First-principles data

[LDA on r²SCAN+rVV10 geometries] substrate-free Hf0.5Zr0.5O2 film with a thickness of 8 cation layers, cut parallel to the (101) plane of the polar Pca21 crystal, polar axis along c, alternating Hf and Zr planes, 4 H2O adsorbed on each surface and 1 H⁺ transferred from the positive to the negative surface per 37 Å² cell (remark: not checked against measurements; some molecules are loosely bound and turn easily; sensitive to the arrangement of H): vacuum level at the polarization's positive face minus that at its negative face = 1.24 eV
[r²SCAN + spin-orbit coupling + Boltzmann transport with a constant mean free path] Y3Au2 [P4/mbm], r2SCAN structure (remark: not checked against measurements): transverse orbital magnetoresistance Δρ/ρ (averaged over three axes, with field times mean free path at 100 T nm) = 3.3 %, transverse orbital magnetoresistance Δρ/ρ (averaged over three axes, with field times mean free path at 1000 T nm) = 110 %, longitudinal orbital magnetoresistance Δρ/ρ (averaged over three axes, with field times mean free path at 100 T nm) = 1.3 %, longitudinal orbital magnetoresistance Δρ/ρ (averaged over three axes, with field times mean free path at 1000 T nm) = 26 %
[r²SCAN] m-hafnium(IV) oxide, (Si(Hf)–Va(Hf)) defect complex, charge -4, C1 symmetry, local vibrational mode: the 3rd highest of 3, mainly a stretch of O-Si (remark: may lie within the host's longitudinal optical band): share of the mode's kinetic energy (on an O 1.66 Å from the defect's Si) = 0.61, share of the mode's kinetic energy (on the defect's Si) = 0.21, share of the mode's kinetic energy (on an O 1.71 Å from the defect's Si) = 0.05
[LAK] LaPd5 [#191], cell and coordinates from the r²SCAN meta-GGA: mean Fermi velocity = 4.11 ×10⁵ m/s
[RPBE//r²SCAN+rVV10] monolayer H-terminated Si(110) (one H per top Si atom) after adsorbing 1.6 HF molecules per nm², removal of one surface atom as SiF2(g), 1.25 nm² supercell (remark: not checked against measurements; a rebuilt layer, which a real surface needn't reach; an upper bound): removal energy (at the easiest site found, with any ligands taken from the surface) = 0.94 eV
[HSE06] β-trisilicon tetranitride, Ge(Si) defect, charge -1, spin 1/2, about Cs symmetry, nucleus: Ge with 4 N at 1.88 to 1.92 Å, part of the defect and with the most spin (remark: this charge is never the stable one; the isotropic part lacks core polarization): principal ⁷³Ge hyperfine value (smallest in size) = -615 MHz, principal ⁷³Ge hyperfine value (middle in size) = -619 MHz, principal ⁷³Ge hyperfine value (largest in size) = -647 MHz
[TASK on r²SCAN geometries] tin-doped β-Ga2O3 (C2/m) at a doping level of 6.3×10²⁰ cm⁻³ (1.67% of the gallium sites), ordered neutral dopants, site CN = 6 (O neighbors), undoped-host lattice (r2SCAN), site sym. m, w/o SOC (remark: not checked against measurements): number of free electrons per dopant = 1
[HSE06//r²SCAN+rVV10] initially bare rutile TiO2(110), after adsorbing 5.2 HBr per nm², removal of one surface atom as TiBr4(g), 1.15 nm² cell (remark: not checked against measurements; an upper bound; its electronic state is in doubt; sensitive to the slab's thickness): removal energy (at the easiest site found, with any ligands taken from the surface) = -0.08 eV
[ωB97X-D3(BJ)] gaseous AlF(OH)2, name: fluorodihydroxoaluminium: zero-point energy = 0.824 eV, lowest harmonic wavenumber = 223 cm-1, highest harmonic wavenumber = 3969 cm-1
[PBEsol ΔSCF on HSE06 geometries] a-HfO2/a-In3GaZn2O8 stack, In atom (bonded to 5 O at 2.06 to 2.25 Å; 4.7 Å into the amorphous In3GaZn2O8 from the interface) in a stack (remark: atoms' shifts narrowly missed their lab check; one small model of the interface): core-level In 3d binding-energy shift (relative to the mean line inside the amorphous In3GaZn2O8) = 0.29 eV, initial-state part of the In 3d shift (relative to the mean line inside the amorphous In3GaZn2O8) = 0.30 eV, final-state (screening) part of the In 3d shift (relative to the mean line inside the amorphous In3GaZn2O8) = -0.01 eV
[PW6B95-D3(BJ)//ωB97X-D3(BJ)] the gas-phase abstraction Ru(C6H6)(chd) + H → Ru(cyclo[CH2CHCHCHCHCH])(C6H6) + H2, chd: 1,3-cyclohexadiene (remark: the same calculation in ωB97M-V missed its lab check on activation energies): activation enthalpy at 298 K (from separated reactants, doublet path) = 3.4 kJ/mol
[PBEsol] TiO2 (anatase), (001)-oriented film strained by 50% of its lattice mismatch with CaRuO3, I41/amd phase (remark: not checked against measurements): lowest zone-center optical phonon (24-atom cell, no LO-TO splitting) = 68 cm-1, highest zone-center optical phonon (24-atom cell, no LO-TO splitting) = 798 cm-1
[TASK] InP(001)/In0.5Ga0.5As heterostructure with In0.5Ga0.5As pseudomorphic to InP, IF2 (remark: the alloy is an ordered stand-in; not checked against measurements): conduction band offset (CBM of InP less that of In0.5Ga0.5As) = 0.49 eV
[r²SCAN-D4//ωB97X-D3(BJ)] e + BCl(NH2)2 → NH2 + BCl(NH2)+ + 2e (dissociative ionization, gas phase) (remark: not checked against measurements): thermochemical threshold energy at 0 K = 12.15 eV
[optB88-vdW//rev-vdW-DF2] an adlayer of CH2CHCH2 on Ni/Si-terminated NiSi(111), 1.16 nm² cell (remark: not checked against measurements; the surface itself rearranges): mean formation energy per adsorbate (6.0 per nm², against CH4(g) and H2(g)) = 2.65 eV, mean formation energy per adsorbate (6.9 per nm², against CH4(g) and H2(g)) = 2.88 eV
[rev-vdW-DF2] SiH2N(C(CH3)(NCH3))(CH3) adsorbed on the Co(0001) surface: shortest bond from adsorbate N to surface Co = 2.01 Å, shortest bond from adsorbate Si to surface Co = 2.21 Å, shortest bond from adsorbate H to surface Co = 1.63 Å, longest C-N bond length within the adsorbate = 1.48 Å, C-C bond length within the adsorbate = 1.50 Å, N-Si bond length within the adsorbate = 1.90 Å